DFT results

| Compound | Space group | System | Functional | Remark | Result |
|---|---|---|---|---|---|
| HfZrO4 | P21 | Na on Zr's site | r2SCAN with HSE06 band edges | - | (1−/2−) level relative to the valence band maximum 1.30 eV; (1−/2−) level's depth below the conduction band minimum 4.40 eV; (2−/3−) level relative to the valence band maximum 1.40 eV; (2−/3−) level's depth below the conduction band minimum 4.31 eV |
| Sn2RuNiNb2 | I-42d, tetragonal | H_i defect | r2SCAN with HSE06 band edges | - | (1+/0) level relative to the valence band maximum 0.56 eV; (1+/0) level's depth below the conduction band minimum 0.01 eV |
| WSr3N4 | Pmn21, orthorhombic | W_i defect | r2SCAN with HSE06 band edges | further charges may be stable | (4+/2+) level relative to the valence band maximum 0.84 eV; (4+/2+) level's depth below the conduction band minimum 2.29 eV; (2+/1+) level relative to the valence band maximum 1.85 eV; (2+/1+) level's depth below the conduction band minimum 1.28 eV; (1+/0) level relative to the valence band maximum 2.38 eV; (1+/0) level's depth below the conduction band minimum 0.75 eV |
| lanthanum zirconium oxide | C2/m, monoclinic | Zr_i defect | r2SCAN with HSE06 band edges | further charges may be stable | (4+/3+) level relative to the valence band maximum 3.16 eV; (4+/3+) level's depth below the conduction band minimum 2.47 eV; (3+/2+) level relative to the valence band maximum 3.84 eV; (3+/2+) level's depth below the conduction band minimum 1.80 eV; (2+/1+) level relative to the valence band maximum 4.28 eV; (2+/1+) level's depth below the conduction band minimum 1.35 eV |
| fluorite calcium difluoride | - | vanadium incorporated on the calcium sublattice | HSE06 hybrid DFT | - | (3+/2+) level relative to the valence band maximum 0.88 eV; (3+/2+) level's depth below the conduction band minimum 8.57 eV; (2+/1+) level relative to the valence band maximum 1.99 eV; (2+/1+) level's depth below the conduction band minimum 7.46 eV; (1+/0) level relative to the valence band maximum 5.46 eV; (1+/0) level's depth below the conduction band minimum 3.99 eV |
| calcium pyroselenite | Pbca, orthorhombic | H_i defect | HSE06 hybrid DFT | - | (1+/0) level relative to the valence band maximum 2.56 eV; (1+/0) level's depth below the conduction band minimum 2.34 eV; (0/1−) level relative to the valence band maximum 3.24 eV; (0/1−) level's depth below the conduction band minimum 1.66 eV |
| wurtzite gallium mononitride | - | Sc_Ga–Ga_i complex | HSE06 hybrid DFT | Sc_Ga–Ga_i(+3) has rearranged away from the named sites; Sc_Ga–Ga_i(+1) has rearranged away from the named sites | (3+/1+) level relative to the valence band maximum 2.50 eV; (3+/1+) level's depth below the conduction band minimum 0.69 eV |
| InCd2AgS4 | I-42m, tetragonal | F_S defect | HSE06 hybrid DFT | - | (1+/0) level relative to the valence band maximum 1.74 eV; (1+/0) level's depth below the conduction band minimum 0.03 eV |